| Formula | Symmetry | System | lab value | Method | Result |
|---|---|---|---|---|---|
| CuF2 (cupric fluoride) | P4122 | - | CuF2 (P21/c): formation enthalpy -542.7 kJ/mol (298 K) | r2SCAN+rVV10 | ΔEf -1.81 eV per atom |
| LiBaB8 | P4mm | - | - | DFT-r2SCAN | bulk modulus K 146 GPa |
| Ga2NbO5 | P-1 | - | - | DFT-r2SCAN | magnetization M 0.02 μ_B/atom |
| Fe3Ru3Ag | P3m1 | - | - | DFT-r2SCAN | ΔEf 0.17 eV per atom |
| Y5N4 | I4/m | - | - | DFT-r2SCAN | cell volume per atom 16.6 Å³ per atom |
| CaIn4I6 | P4/mnc | - | - | HSEsol | cell volume per atom 36.5 Å³ per atom |
| NiCu6Sn | Pmmn | no spin | - | DFT-r2SCAN | calculated bandgap 0.00 eV |
| NiSi (nickel monosilicide) | P6/mmm | - | NiSi (Pnma): density 5.92 g/cm³ | DFT-r2SCAN | crystal density 5.71 g/cm3; E_compound − E_competing phases 146 meV/atom; cohesion energy 4.99 eV per atom; density of states at the Fermi level 0.42 per eV per atom |